Computed values

At the r2SCAN meta-GGA level, InNiSn (P42/mmc) shows a mean density of states in a window of roughly ±0.2 eV centred on EF of 0.404 states/eV per atom.